Simulation summary

We ran r2SCAN on MgWRu$_2$ (P4/mmm, no. 123) and found that its crystal density is 11.44 g/cm³, its mean nearest-neighbor separation is 2.658 Å, its a is 3.087 Å, its lattice constant c is 6.253 Å and its average distance from the W site to its 8 nearest neighbors is 2.630 Å. We ran r2SCAN on Ru2AuGa4 (I4/mmm) and found that its crystal density is 10.23 g/cm³, its mean nearest-neighbor separation is 2.615 Å, its a is 6.058 Å, its lattice constant c is 6.000 Å and its average distance from the Au site to its 8 nearest neighbors is 2.615 Å. When KAgF$_2$ (P6$_3$/mmc, no. 194) is calculated with r2SCAN, the crystal density is 4.681 g/cm³, the mean nearest-neighbor separation is 2.524 Å, the a is 3.521 Å, the lattice constant c is 12.22 Å and the average distance from the K site to its 6 nearest neighbors is 2.583 Å. We ran r2SCAN on Ga$_2$InAsS$_3$ (Cm, no. 8) and found that its crystal density is 4.198 g/cm³, its mean nearest-neighbor separation is 2.311 Å, its a is 13.24 Å, its b-axis lattice constant is 3.876 Å, its lattice constant c is 6.654 Å and its lattice angle β of the conventional cell is 99.80 deg. When CuInSn (R-3m, no. 166) is calculated with r2SCAN, the crystal density is 7.696 g/cm³, the mean nearest-neighbor separation is 2.731 Å, the a is 4.493 Å, the lattice constant c is 22.00 Å and the shortest distance between tin and a neighbouring atom is 2.723 Å. When Ta$_2$ZrTiSi$_2$ (C2/m, no. 12) is calculated with r2SCAN, the crystal density is 9.312 g/cm³, the mean nearest-neighbor separation is 2.612 Å, the mean interatomic distance between titanium and its 8 nearest neighbouring atoms is 2.655 Å and the mean interatomic distance between zirconium and its 8 nearest neighbouring atoms is 2.691 Å. When MnHfCl$_6$ (R-3, no. 148) is calculated with r2SCAN, the crystal density is 3.801 g/cm³, the mean nearest-neighbor separation is 2.467 Å, the a is 6.277 Å, the lattice constant c is 17.14 Å and the average distance from the Cl site to its 2 nearest neighbors is 2.496 Å. When AlSnSeS (Ima2, no. 46) is calculated with r2SCAN, the crystal density is 4.236 g/cm³, the mean nearest-neighbor separation is 2.489 Å, the a is 6.149 Å, the b-axis lattice constant is 8.117 Å, the lattice constant c is 8.064 Å and the mean interatomic distance between sulfur and its 2 nearest neighbouring atoms is 2.268 Å. When CdSn$_2$IBr$_5$ (Cm, no. 8) is calculated with rVV10, the crystal density is 4.756 g/cm³, the mean nearest-neighbor separation is 2.947 Å, the a is 14.69 Å, the b-axis lattice constant is 4.281 Å, the lattice constant c is 9.860 Å and the lattice angle β of the conventional cell is 99.25 deg. When CuHg$_2$ScSe$_4$ (I-4, no. 82) is calculated with r2SCAN, the crystal density is 6.420 g/cm³, the mean nearest-neighbor separation is 2.503 Å, the a is 5.994 Å, the lattice constant c is 11.89 Å and the average distance from the Sc site to its 4 nearest neighbors is 2.585 Å. We ran r2SCAN on Mo$_5$IrAl$_2$ (P-4m2, no. 115) and found that its crystal density is 10.03 g/cm³, its mean nearest-neighbor separation is 2.529 Å, its a is 4.906 Å, its lattice constant c is 4.992 Å and its average distance from the Ir site to its 14 nearest neighbors is 2.867 Å. We ran r2SCAN on In$_3$Ga$_2$AsP$_4$ (Imm2, no. 44) and found that its crystal density is 4.732 g/cm³, its mean nearest-neighbor separation is 2.479 Å, its a is 4.065 Å, its b-axis lattice constant is 4.065 Å, its lattice constant c is 29.00 Å and its average distance from the P site to its 4 nearest neighbors is 2.475 Å. We ran PBEsol on Ca3Ru2Au (P4/mmm) and found that its crystal density is 6.874 g/cm³, its mean nearest-neighbor separation is 2.885 Å, its a is 3.590 Å, its lattice constant c is 9.736 Å and its average distance from the Ru site to its 8 nearest neighbors is 2.919 Å. When TiMoZnAl (Pmmm, no. 47) is calculated with r2SCAN, the crystal density is 6.553 g/cm³, the mean nearest-neighbor separation is 2.661 Å, the a is 3.522 Å, the b-axis lattice constant is 3.990 Å, the lattice constant c is 4.259 Å and the average distance from the Zn site to its 12 nearest neighbors is 2.781 Å. We ran PBEsol on Sr$_2$RuAgSi$_2$ (P-4m2, no. 115) and found that its crystal density is 5.195 g/cm³, its mean nearest-neighbor separation is 2.701 Å, its a is 4.075 Å, its lattice constant c is 8.477 Å and its average distance from the Ag site to its 4 nearest neighbors is 2.467 Å. We ran r2SCAN on ScCdAu4 (F-43m) and found that its crystal density is 13.60 g/cm³, its mean nearest-neighbor separation is 2.890 Å, its a is 7.729 Å and its average distance from the Au site to its 6 nearest neighbors is 2.733 Å. When pyrite IrO$_2$ is calculated with r2SCAN, the crystal density is 12.64 g/cm³, the mean nearest-neighbor separation is 2.006 Å, the a is 4.902 Å and the average distance from the Ir site to its 6 nearest neighbors is 2.006 Å. Experiment gives IrO2 (P42/mnm) a density of 11.7 g/cm³. When BaMg$_2$Sb$_2$ (I4/mmm, no. 139) is calculated with r2SCAN, the crystal density is 4.605 g/cm³, the mean nearest-neighbor separation is 3.056 Å, the a is 4.572 Å, the lattice constant c is 14.82 Å and the average distance from the Sb site to its 4 nearest neighbors is 2.875 Å. Experimentally, BaMg2Sb2 (Al2CaSi2 type, P-3m1) has a density of 4.47 g/cm³ (X-ray density). When trigonal KLiPtF6 (P312, No. 149) is calculated with r2SCAN, the crystal density is 4.271 g/cm³, the mean nearest-neighbor separation is 2.033 Å, the a is 5.227 Å, the lattice constant c is 5.834 Å and the average distance from the K site to its 6 nearest neighbors is 2.630 Å. When Sm2CuAl (P4/mmm) is calculated with PBEsol, the crystal density is 7.035 g/cm³, the mean nearest-neighbor separation is 3.072 Å and the mean interatomic distance between copper and its 8 nearest neighbouring atoms is 3.034 Å. When YLuPBiO$_8$ (I-4m2, no. 119) is calculated with r2SCAN, the crystal density is 6.426 g/cm³, the mean nearest-neighbor separation is 1.842 Å, the a is 7.102 Å, the lattice constant c is 6.473 Å and the average distance from the Bi site to its 4 nearest neighbors is 1.970 Å. When Ga$_5$Al$_3$N$_8$ (R3m, no. 160) is calculated with r2SCAN, the crystal density is 5.101 g/cm³, the mean nearest-neighbor separation is 1.917 Å, the a is 3.147 Å, the lattice constant c is 61.69 Å and the average distance from the N site to its 4 nearest neighbors is 1.927 Å. We ran r2SCAN on PdNi$_2$Tl (P4/mmm, no. 123) and found that its crystal density is 12.35 g/cm³, its mean nearest-neighbor separation is 2.710 Å, its a is 3.922 Å, its lattice constant c is 3.742 Å and its average distance from the Tl site to its 12 nearest neighbors is 2.731 Å. We ran r2SCAN on KRbAl$_2$Te$_4$ (P2/m, no. 10) and found that its crystal density is 3.823 g/cm³, its mean nearest-neighbor separation is 2.893 Å, its a is 6.308 Å, its b-axis lattice constant is 6.586 Å, its lattice constant c is 7.806 Å and its lattice angle β of the conventional cell is 112.7 deg.